Calculated properties

Calculations on the In-Bi compound InBi₂ (P6/mmm, #191) (ε = +1.6% along [1-100], all other strain components zero) with rev-vdW-DF2 yield a DOS near EF (about ±0.2 eV) of 0.527 states/eV per atom.
With r²SCAN, we obtain for the Ba-Hg-Bi compound Ba₂HgBi₂ (Ibam, #72) a DOS near EF (about ±0.2 eV) of 0.114 states/eV per atom.
Calculations on the Ir-Rh-Ni-Al compound IrRhNi₂Al₄ (R-3m, #166) with r²SCAN yield a DOS near EF (about ±0.2 eV) of 0.549 states/eV per atom.
With rev-vdW-DF2, we obtain for the calcium iridium arsenide Ca₂Ir₃As₄ (P4mm, #99) (uniaxial strain ε = -0.75% along [001]) (remark: doubtful) a DOS near EF (about ±0.2 eV) of 0.402 states/eV per atom.
With GGA-PBEsol, we obtain for AgAl4 (R-3m) a DOS near EF (about ±0.2 eV) of 0.343 states/eV per atom.
With r²SCAN, we obtain for AuSi4Sb2 (C2/m) (-2% biaxial strain in the (001) plane) a DOS near EF (about ±0.2 eV) of 0.257 states/eV per atom, a strain energy of 9.326 meV/atom and an average in-plane stress (tensile positive) of -3.554 GPa.
With v2-sregTM, we obtain for the barium yttrium oxide BaY₂O₂ (I4/mmm, #139) a DOS near EF (about ±0.2 eV) of 0.598 states/eV per atom.
With mTASK, we obtain for GaB₄Sb₃P₂ (R3m, #160) a DOS near EF (about ±0.2 eV) of 0.172 states/eV per atom.
With GGA-PBEsol, we obtain for the V-Mn-Al compound V₂MnAl (P4₂/mmc, #131) a DOS near EF (about ±0.2 eV) of 0.628 states/eV per atom.
Calculations on the uranium iron arsenide UFeAs₂ (P4/nmm, #129) (uniaxial strain ε = +1% along [100]) with GGA-PBEsol yield a DOS near EF (about ±0.2 eV) of 1.485 states/eV per atom, a spin polarization near EF of 20.40 %, a maximum local spin moment of 0.408 μ_B, a strain energy of 0.828 meV/atom and a uniaxial stress (tension positive) of 1.629 GPa.
Calculations on ordered YTa₀.₅Nb₀.₅Sn (P-4m2, #115) with SCAN yield a DOS near EF (about ±0.2 eV) of 0.988 states/eV per atom.
Calculations on the Y-Pd-Al compound YPdAl₅ (P4/mmm, #123) (ε = +1% along [100], all other strain components zero) with v2-sregTM yield a DOS near EF (about ±0.2 eV) of 0.313 states/eV per atom.
With DFT-LDA, we obtain for the cobalt copper arsenide CoCuAs (P4/nmm, #129) a DOS near EF (about ±0.2 eV) of 0.875 states/eV per atom and a maximum local spin moment of 0.000 μ_B.
Calculations on the Mo-Co-Al compound MoCo₅Al₂ (R-3m, #166) with HISS (remark: doubtful: the run may have ended in a false, metastable or unconverged electronic or spin state) yield a DOS near EF (about ±0.2 eV) of 0.377 states/eV per atom, a spin polarization near EF of -15.35 % and a maximum local spin moment of 1.962 μ_B.
With r²SCAN, we obtain for MoRuCo (Amm2) (-0.5% biaxial strain in the (001) plane) a DOS near EF (about ±0.2 eV) of 0.902 states/eV per atom, a strain energy of 1.108 meV/atom and an average in-plane stress (tensile positive) of -2.785 GPa.
With r²SCAN, we obtain for wilkmanite (Ni₃Se₄) a DOS near EF (about ±0.2 eV) of 0.553 states/eV per atom.
Calculations on the Mo-Pt compound Mo₃Pt₅ (P4/mmm, #123) with GGA-PBEsol yield a DOS near EF (about ±0.2 eV) of 0.723 states/eV per atom, a Hill shear modulus of 138.3 GPa, a polycrystalline Young's modulus (Hill) of 358.0 GPa, a c11 of 550.3 GPa, a c12 of 109.3 GPa and a c13 of 206.6 GPa.
Calculations on the ytterbium rhodium boride YbRh₃B₂ (P6/mmm, #191) with r²SCAN (remark: doubtful: two programs disagree under PBEsol) yield a DOS near EF (about ±0.2 eV) of 0.170 states/eV per atom.
Experiment gives unstrained Fe3Sn2 (rhombohedral, R-3m) an ordered moment of 2.02 μB (for Fe, 4.2 K). Calculations on the Fe-Sn compound Fe₃Sn₂ (R-3m, #166) (ε = +3% along [0001], all other strain components zero) with r²SCAN yield a DOS near EF (about ±0.2 eV) of 0.538 states/eV per atom, a spin polarization near EF of -23.09 % and a maximum local spin moment of 2.530 μ_B.
Calculations on the Mo-Ir-Pt-Ag compound Mo₄Ir₂PtAg (Pmm2, #25) ((001)-plane biaxial strain: +2.25%, cell clamped out of plane) with GGA-PBEsol yield a DOS near EF (about ±0.2 eV) of 0.605 states/eV per atom, a strain energy of 31.16 meV/atom and an average in-plane stress (tensile positive) of 14.34 GPa.
Calculations on the Zr-Ta-Nb compound ZrTaNb₆ (Amm2, #38) with HISS yield a DOS near EF (about ±0.2 eV) of 0.986 states/eV per atom.
Calculations on the Ag-Fe-Ir compound AgFeIr₂ (Fm-3m, #225) with GGA-PBEsol yield a DOS near EF (about ±0.2 eV) of 1.016 states/eV per atom, a mean Fermi velocity ⟨vF⟩ of 3.035 10⁵ m/s, a spin polarization near EF of 61.92 % and a maximum local spin moment of 2.898 μ_B.
With WC, we obtain for the Hf-Sn compound Hf₂Sn (I4/mmm, #139) (+3% equibiaxial strain in (001)) (remark: doubtful: the average over energy may be far from the value at the Fermi level itself, and can even change the other way) a DOS near EF (about ±0.2 eV) of 0.562 states/eV per atom.
With r²SCAN, we obtain for L21 UNi₂In ((001)-plane biaxial strain: +3.6%, cell clamped out of plane) a DOS near EF (about ±0.2 eV) of 1.539 states/eV per atom, a mean Fermi velocity ⟨vF⟩ of 1.780 10⁵ m/s, a strain energy of 41.51 meV/atom and an average in-plane stress (tensile positive) of 10.17 GPa.